{"formula": "Pb2CuH6", "sg": "I4/mmm", "xc": "PET-OMAD-S (machine-learned potential)", "remark": "doubtful: it relaxed to a cell whose proportions differ from the given one's by over 8%", "Hill-averaged shear modulus GH [GPa]": 27.61, "Hill Young's modulus EH [GPa]": 72.50, "C11 [GPa]": 110.6, "C12 [GPa]": 23.54, "C13 [GPa]": 56.22, "C33 [GPa]": 89.46}